the reaction H2O* → OH* + H* on Rh(211) precovered with 5.6 Cl per nm², 1.07 nm² cell
functional: harmonic transition-state theory on RPBE//rev-vdW-DF2
log10 kf(200 °C) in s⁻¹: 1.6
log10 kf(300 °C) in s⁻¹: 3.6
log10 kf(400 °C) in s⁻¹: 4.9
log10 of the reverse rate coefficient in s⁻¹ per surface site at 300 °C, for unit coverages of the reacting species: 7.8
log10(reaction probability per collision from the gas) at 300 °C, site blocking by the layer ignored: -11.0

Sc-terminated ScSi(010) with one Sc atom in the surface plane replaced by Ga, c < a < b setting
functional: r²SCAN+rVV10 on rescaled rev-vdW-DF2 geometries
remark: the same calculation in rev-vdW-DF2 missed its lab check on pure metals; run without spin, though it may be magnetic; reference state: run without spin, though it may be magnetic
energy of segregation from the corresponding site 4.8 Å deep to this site (negative if favorable): -0.98 eV

alpha-quartz silicon dioxide, complex formed by substitutional S on the O site and substitutional Al on the Si site (SO–AlSi), energetically preferred configuration in each charge state
functional: r2SCAN
remark: not checked against measurements
lowest eigenvalue of the elastic dipole tensor in charge state -1, with the Fermi level at the VBM (positive for lattice expansion): 3.6 eV
intermediate principal double-force moment of the defect (elastic dipole, positive = expansive), charge -1, Fermi level at the top of the valence band: 5.5 eV
maximum principal elastic dipole, charge -1, EF − E_VBM = 0 (positive for expansion): 12.1 eV

GaAs (F-43m) with Hg on 3.12% of the Ga sites (6.9×10²⁰ cm⁻³), periodic array of neutral dopants, at the undoped r2SCAN lattice, site symmetry -43m
functional: r2SCAN
remark: not checked against measurements
average Hg nearest-neighbor distance: 2.581 Å
Hg off-center displacement: 0.00 Å
average first-shell distance around the replaced atom in the undoped lattice: 2.454 Å

amorphous InGaZnO_x (In/Ga/Zn molar ratio 4/1/1), O atom (bonded to 2 In and 1 Ga; 2.50 Å from the defect) at an O vacancy with one H 4.1 Å away (charge -1; as H on metal; the missing O was bonded to 3 In and 1 Ga; the metals nearest to the vacant site are In at 1.6 Å, In at 1.7 Å, In at 2.5 Å, In at 3.3 Å and In at 3.4 Å)
functional: HSE06 on r²SCAN geometries
remark: such values missed their lab check; a learned potential made the glass; it may ionize in a larger cell; metals trap two of the electrons, and in HSE06 such forms are almost never as stable as charge +1
¹⁷O quadrupolar coupling constant C_Q: 6.21 MHz

wurtzite-type Al0.67Sc0.33N(0001) capacitor with Si-terminated CoSi2(111) electrodes at zero bias, 8 cation planes thick, ordered alloy with zigzag chains of the rarer cation, fluorite-type CoSi2 strained to fit the film, abrupt single-domain model, polarized from bottom to top, with one N vacancy in the outermost layer at the top interface, one per 83 Å², neutral cell
functional: LDA on r²SCAN+rVV10 geometries
remark: not checked against measurements; an electrode reconstructed
defect formation energy of the vacancy (chemical potential from N2 at 0 K, no correction applied): 3.71 eV

amorphous InGaZnO_x (In/Ga/Zn molar ratio 3/2/1), H atom (neighbours Ga at 1.61 Å (which has 3 O), In at 2.07 Å (4 O); nearest O at 2.50 and 2.54 Å) at an O vacancy holding two H (charge 0; as two H on metals; the missing O was bonded to 1 In, 1 Ga and 1 Zn; nearest metals Ga at 1.8 Å, Zn at 1.9 Å, In at 2.2 Å, Ga at 3.2 Å and Ga at 3.5 Å)
functional: HSE06 on r²SCAN geometries
remark: such values missed their lab check, which had only other elements; a learned potential made the glass
²H QCC (C_Q): 0.070 MHz
electric field gradient asymmetry parameter: 0.24

missing O atom with N added, near the boundary of amorphous ZrO2 on amorphous SiO2, z = 1.2 Å into amorphous ZrO2, with z = 0 at interface 1
functional: HSE06
remark: one site in one model; the defect moves or rebonds away from this site
net spin polarization N↑ − N↓ in charge state +2: 1 μ_B
N–O bond length, the shortest bond of the N atom, in charge state +2: 1.329 Å
IAO charge of the N atom, charge state +2: -0.42 e
Hirshfeld spin moment of the N atom carrying the most spin, charge state +2: 0.56 μ_B

added fluorine atom in amorphous WN, in one cell, at the highest saddle of the easiest endless path, with nearby atoms W 1.99, W 2.13, W 2.14, N 2.26, N 2.27 Å away, without zero-point energy
functional: r2SCAN
remark: not checked against measurements; a cell of the glass isn't fully settled; the settled glass's own saddles weren't calculated, which makes the barrier unsure; for H in metallic glasses such barriers are mostly above the measured ones; a learned potential made the glass
permeation activation energy (per atom, referenced to gas-phase F2): -0.19 eV

amorphous ternary oxide containing indium and zinc in a mole ratio of 1 to 3, O atom (bonded to 2 In and 2 Zn; 2.99 Å from the defect) at an O vacancy (charge +2; the missing O was bonded to 1 In and 3 Zn; nearest metals Zn at 2.2 Å, Zn at 2.4 Å, Zn at 2.4 Å, In at 2.6 Å and Zn at 3.1 Å)
functional: r2SCAN
remark: not checked against measurements; a learned potential made the glass; without the cell's charged background, about 0.2 eV higher per unit of positive charge; with the core hole its sign may differ
initial-state ΔBE(O 1s) vs. the O mean in the defect-free film: 0.47 eV
O 1s binding energy shift in the initial-state approximation, relative to the same atom without the defect: 0.15 eV

Si(100)-2×1 fully covered by Cl-Si-Si-Cl dimers, one impact of a neutral 25 eV F atom, θ = 0°, impact point 0.1 Å from the uppermost Si atom, impact parameter 0.75 Å to an Cl at +1.9 Å and 0.10 Å to an Si at 0 Å relative to the top, Ts = 0 K, at the instant of maximum projectile force
functional: RPBE on r²SCAN geometries
remark: not checked against measurements; one trajectory, not a mean
potential energy V (zero for the slab at rest with the projectile far away): 9.72 eV

exit-channel complex of the gas-phase Mo(CH2CHCH2)4 + AlH3 → MoH(CH2CHCH2)3 + AlH2(CH2CHCH2) ligand exchange, total electron spin 0
functional: PBE0-D3(BJ)//ωB97X-D3(BJ)
remark: not checked against measurements
298 K enthalpy referenced to the isolated reactants: -152.2 kJ/mol

AlN (aluminum nitride), complex formed by substitutional O on the N site and substitutional Hf on the Al site (ON–HfAl), charge -1, spin 1/2, about Cs symmetry, nucleus: N with 4 Al at 1.87 to 1.94 Å, 4.12 Å from the atom with the most spin, mean of 2 alike
functional: HSE06
isotropic hyperfine parameter A_iso of ¹⁴N: 6.07 MHz
nitrogen-14 anisotropic hyperfine parameter (A∥ − a)/2: 0.80 MHz
CQ(¹⁴N): -0.27 MHz
asymmetry parameter η: 0.55
Voronoi spin population of the atom: 0.015 electrons
l = 0 projected spin population in the atom's PAW sphere: 0.002 electrons

ordinary O atom close to the interface between HfO2 and the underlying Si(001), 0.3 Å into the amorphous HfO2 from interface 1, the upper (001) face of Si against HfO2, total charge +1, reaction: H in a bond of the channel → H on the interface's O
functional: r2SCAN
remark: one path at one site in one model; more than one step, with one saddle converged; not checked against measurements
Ea (forward): 1.85 eV
reverse energy barrier: 1.14 eV

SiH2I2(a) → SiHI2(a) + H(a) on Si-terminated CoSi2(111) predosed to a coverage of 6.3 I atoms/nm², simulation cell of 1.12 nm² in the surface plane
functional: rev-vdW-DF2
remark: this method missed its lab check on clean surfaces' barriers; the layer has a lower arrangement that the search missed
ETS − EIS, with the adsorbed reactant as initial state: 0.91 eV
saddle-point energy with respect to the gaseous reactant: 0.39 eV

(0001) surface of β-Si3N4 bearing 6.0 NH2 and 6.0 NH per square nanometer, band of the rock of CH3 bonded to Si (the 2nd highest in wavenumber of 3 such; one mode per cell) at the reacting site after the step N-H* + SiMe3Cl → N-SiMe2Cl* + CH4, lateral cell size 1.5 nm²
functional: rev-vdW-DF2
remark: not checked against measurements; the product may have lower forms
integrated IR absorption intensity per cell, polarised along the surface normal: 1.8 km/mol

TaF5···CH3CH2OH precursor complex on the gas-phase protolysis pathway to Ta(CH3CH2O)F4 + HF, total electron spin 0
functional: ωB97X-D3(BJ)
H-F internuclear distance for the bond formed in going from reactants to products: 2.35 Å
MBO of the H–F bond that forms in the reaction: 0.00

GaAs (gallium(III) arsenide), complex formed by substitutional S on the As site and substitutional N on the As site (SAs–NAs), charge 0, spin 1/2, about Cs symmetry, nucleus: As with 4 Ga at 2.44 to 2.55 Å, 2.55 Å from the atom with the most spin, mean of 2 alike
functional: r²SCAN on HSE06 geometries
remark: this charge is never the stable one; probably depends on the cell's size
eQV_zz/h at the ⁷⁵As nucleus: 28.4 MHz
Voronoi spin population of the atom: 0.049 electrons

rock-salt MgO with 2 Al for Mg and 2 Li for Mg in 16 formula units, lowest arrangement found, stress-free, space group P4/mmm, pseudocubic axes a ≤ b ≤ c
functional: PBEsol on r²SCAN+rVV10 geometries
remark: not checked against measurements
average aluminum Born charge along a: 3.07 e
average Z*bb(Al): 2.76 e
site-averaged BEC of Al along c: 2.76 e
average oxygen Born charge along a: -1.97 e
average Z*bb(O): -1.95 e
site-averaged BEC of O along c: -1.95 e

hydrogenated a-C containing 36 atom % H (C96H54 supercell), reaction C-C + HBr → C-Br + H-C of one molecule with one C-C bond, one 1.55 Å bond picked to give a low product, attacked C with 1 H + 2 C and leaving C with 1 H + 3 C at 103°/114°/117° to the bond
functional: r²SCAN on r²SCAN+rVV10 geometries
remark: the same calculation in r2SCAN+rVV10 missed its lab check on reaction energies; the glass is a bond-switching model; the molecule splits at another bond first
reaction energy relative to the gas-phase molecule and the pristine glass (negative = exothermic): 0.38 eV

polar orthorhombic (Pca21) HfO2 with Sr on 3.12% of the cation sites and Ta on 6.25% of the cation sites, stress-free, one quasi-random Hf29Ta2SrO64 cell, uniform polarization reversal with oxygen crossing the cation planes, through Pbcm
functional: r²SCAN+rVV10
remark: not checked against measurements
polarization switching barrier: 158.3 meV per formula unit
E_reversed − E_initial (dopants fixed in place): -0.3 meV per formula unit
c-axis spontaneous polarization, half the polarization change on switching: 67.7 μC/cm2

AlF3 (aluminum trifluoride), aluminum recoil atom, 176-atom α-AlF3 supercell at 0 K, 6-fold F-coordinated recoil atom, v ∥ [1 -0.81 -0.19 0.09], 38° to the nearest bond, b = 1.0 Å for the F atom 3.4 Å ahead, one trajectory, T_recoil = 42.8 eV
functional: HSE06 on r²SCAN geometries
remark: not checked against measurements
trajectory's peak potential energy above that of the defect-free crystal: 29.59 eV

amorphous ternary oxide containing gallium and zinc in a mole ratio of 5 to 1, Ga atom (bonded to 5 O; to 4 O without the defect; 3.37 Å from the defect) at an O vacancy (charge +2; the missing O was bonded to 3 Ga; nearest metals Ga at 2.6 Å, Ga at 2.7 Å, Ga at 2.8 Å, Ga at 3.0 Å and Ga at 3.4 Å)
functional: r2SCAN
remark: not checked against measurements; a learned potential made the glass; without the cell's charged background, about 0.2 eV higher per unit of positive charge; with the core hole its sign may differ
initial-state ΔBE(Ga 1s) vs. the Ga mean in the defect-free film: -0.14 eV
Ga 1s binding energy shift in the initial-state approximation, relative to the same atom without the defect: 0.04 eV

orthorhombic HfO2 (hafnium dioxide) (space group Pca2_1), complex formed by substitutional Sc on the Hf site and substitutional N on the O site (ScHf–NO), charge +1, spin 1/2, on the O site with 3 Hf at a mean 2.10 Å, about C1 symmetry, nucleus: O with 3 Hf at 2.04 to 2.13 Å, 2.56 Å from the atom with the most spin
functional: DD-PBE0 on HSE06 geometries
remark: the electron may be partly the host's own
¹⁷O Fermi contact term: -9.38 MHz
anisotropic ¹⁷O hyperfine coupling constant b (A∥ = a + 2b): -5.28 MHz
quadrupolar coupling constant χ of oxygen-17: 1.78 MHz
Voronoi spin population of the atom: 0.031 electrons

amorphous ternary oxide containing indium and zinc in a mole ratio of 5 to 1, O atom (bonded to 3 In; to 4 In without the defect; 2.80 Å from the defect) at interstitial H (charge -1; as H on metal; nearest metals In at 1.7 Å, In at 2.5 Å, In at 3.1 Å, In at 3.3 Å and In at 3.4 Å)
functional: HSE06 on r²SCAN geometries
remark: such values missed their lab check; a learned potential made the glass; usually not the lowest form at this charge; includes a lasting rearrangement of the glass
¹⁷O quadrupolar coupling constant C_Q: 2.01 MHz

amorphous InGaZnO_x (In/Ga/Zn molar ratio 2/1/2), In atom (bonded to 4 O; 3.82 Å from the defect) at an O vacancy (charge +2; the missing O was bonded to 1 In, 1 Ga and 1 Zn; nearest metals Zn at 2.7 Å, Zn at 2.7 Å, Ga at 2.8 Å, In at 3.1 Å and Ga at 3.6 Å)
functional: r2SCAN
remark: such values missed their lab check, which had only other elements; a learned potential made the glass; includes a lasting rearrangement of the glass; the sign means little, as η is near 1
¹¹⁵In NMR quadrupolar coupling parameter C_Q: 171 MHz
electric field gradient asymmetry parameter: 0.94

As vacancy near the pseudomorphic In0.5Ga0.5P/GaAs(001) interface, 2.1-Å depth into GaAs relative to interface 1, bonded to 4 Ga atoms
functional: HSE06
remark: one site in one model
net spin polarization N↑ − N↓ in charge state 0: 1 μ_B
R_min(Ga-Ga) across the vacancy (charge 0): 2.89 Å
Hirshfeld spin moment of the Ga atom carrying the most spin, charge state 0: 0.36 μ_B

amorphous ternary oxide containing indium and gallium in a mole ratio of 1 to 5, Ga atom (bonded to 5 O at 1.85 to 2.27 Å), quenched structure 6, no defects
functional: r²SCAN with semicore states
remark: such values missed their lab check; a learned potential made the glass
⁷¹Ga QCC (C_Q): -14.8 MHz

diamond (carbon), Ru on a lattice site (RuC), charge +1, spin 1/2, about D2d symmetry, nucleus: C with 4 C at 1.52 to 1.56 Å, 2.57 Å from the atom with the most spin, mean of 4 alike
functional: r²SCAN on HSE06 geometries
remark: not a gapped ground state in this method
Voronoi spin population of the atom: 0.019 electrons

IrSi (space group Pnma), Os migration by the interstitial mechanism, axes b < a < c
functional: r2SCAN
remark: not checked against measurements
migration energy along [010]: 2.14 eV
barrier to migration parallel to the (001) plane: 2.63 eV
Em (3D): 2.65 eV
highest saddle-point energy along the Os diffusion path relative to bulk Os: 4.99 eV

clean wurtzite ZnO(10-10), ordered monolayer of the phosphonic acid C11H25O3P (R-PO(OH)2 → RPO3H* + H*, R = undecyl, H* on a surface anion), surface density 3.98 molecules per nm², 2 in each cell
functional: optB88-vdW on rev-vdW-DF2 geometries
remark: not checked against measurements; a proton has passed between the heads, so the equation gives their average form
per-molecule reaction energy ΔEr (from the uncoated surface and gaseous reactant, ΔEr < 0 favorable): -4.20 eV

H3O⁺-accompanied HF cleavage of the Si-N bond of SiF2-NH in the SiF2NH(SiH2NH)2 ring (aq, silicon nitride cluster), 3 additional explicit water molecules, 1 M preassociated etchant, associative pathway
functional: LC-ωPBE-D3(BJ)/SMD//B3LYP-D4
remark: this method missed its lab check; the change with temperature is unreliable; ωB97M-V's Si-N barriers are far below those from measured etch rates
common logarithm of the transition-state theory (TST) rate per bond per second with 1 molar pre-associated etchant at 80 °C: 7.6